First-principles data

## Mg3Y2Co2 (Cmmm)
GGA-PBEsol results
bulk modulus: 51 GPa

## Al1 In1 S3, Cl at the S position (Cl_S) (site 1 of 3) in a sheet, substituted fraction x = 1/24
r²SCAN results
lattice constant a: 3.779 Å
lattice constant b: 6.221 Å
height between the outermost atoms: 7.210 Å
mean distance from the doped site to its nearest neighbour: 2.205 Å
change in area per atom: 1.215 %

## Cl2 F2 Fr2 Hg1 (I4/mmm)
GGA-PBEsol results
theoretical band gap: 2.24 eV

## Li1 S2 Sn1 (R-3m)
GGA-PBEsol results
density of states within about 0.4 eV of the Fermi level: 0.334 states/eV per atom

## Cu2 V1 (Cmcm)
PET-OMat-S (machine-learned potential) results
bulk modulus: 136 GPa

## Ir2Cu3Al3 (P3m1)
r²SCAN results
theoretical band gap: 0.00 eV

## Pd5 Sn1 (R32), (10-10) surface plane, 4.2 Å thick
HSE results
density of states within about 0.2 eV of the Fermi level: 0.338 states/eV per atom

## spinel Mg2VO4, Ti at the vanadium position (Ti_V), substituted fraction x = 1/4
r²SCAN results
density of states within about 0.4 eV of the Fermi level: 0.171 states/eV per atom
spin polarisation near the Fermi level: 99.90 %
net spin moment of the cell: 3 μB
largest spin moment on one atom: 0.827 μB

## ScIn3GaN5 (R3m)
HSE results
remark: doubtful
formation energy: -0.36 eV/atom

## Ta5V5Si6 (Amm2), neutral N interstitial, 32-atom cell, from the pure elements
HSE results
remark: doubtful: it includes the strain energy of another functional's geometry
formation energy: -3.27 eV

## La2 O6 W1 (P21/c)
GGA-PBEsol results
shear modulus (Hill average): 32.31 GPa
Young's modulus (Hill average): 81.65 GPa
Poisson's ratio (Hill average): 0.264

## tantalum digermanide (P3212), neutral Ge vacancy defect (Vac_Ge), 27-atom cell, Ge-rich growth conditions
MACE-MPA-0 (machine-learned potential) results
formation energy: 1.13 eV

## CaSc2Zn9 (C2/m), (100) surface, 8.5 Å film
HISS results
density of states within about 0.2 eV of the Fermi level: 0.496 states/eV per atom

## C1 N2 Nb2 Ti1 (I4/mmm)
MACE-MPA-0 (machine-learned potential) results
elastic constant C44: 45.36 GPa
Poisson's ratio (Hill average): 0.349
longitudinal speed of sound in a polycrystal: 7.622 km/s
transverse speed of sound in a polycrystal: 3.673 km/s
elastic Debye temperature: 558.5 K

## MgCd3Se2Te2 (Amm2), Bi substituting for Se, 1 in 8
DD-RSH-CAM results
remark: doubtful
theoretical widest gap near the Fermi level: 0.650 eV
theoretical gap between filled and empty levels: 0.650 eV

## Fe3 Ni2 Pt1 (P4/mmm), (1 1 0) surface plane, 5.5 Å thick
PBEsol+DMFT results
largest lasting moment of a d shell in the paramagnet: 2.830 μB
largest instantaneous moment of a d shell: 2.957 μB